{"compound": "FeCrP", "space_group": "No. 62", "method": "r²SCAN", "magnetization M [Bohr magnetons per atom]": 0.0}
{"compound": "Nb2Mg3Cs2S9", "space_group": "No. 1", "method": "r²SCAN", "magnetization M [Bohr magnetons per atom]": 0.0}
{"compound": "InTi3B4", "space_group": "No. 187", "method": "GGA-PBE", "magnetization M [Bohr magnetons per atom]": 0.0}
{"compound": "Y3Se4", "space_group": "No. 220", "method": "GGA-PBE", "magnetization M [Bohr magnetons per atom]": 0.0}
{"compound": "Ti6GeTe2", "space_group": "P-62m", "method": "GGA-PBEsol", "remark": "the magnetic order is undecided", "magnetization M [Bohr magnetons per atom]": 0.1}
{"compound": "RbMnO2", "space_group": "C2/m", "method": "r2SCAN+rVV10", "magnetization M [Bohr magnetons per atom]": 0.0}
{"compound": "KVF6", "space_group": "Fm-3m", "method": "r²SCAN", "magnetization M [Bohr magnetons per atom]": 0.0}
{"compound": "Ti2BaRaSe6", "space_group": "No. 156", "method": "HSEsol", "magnetization M [Bohr magnetons per atom]": 0.0}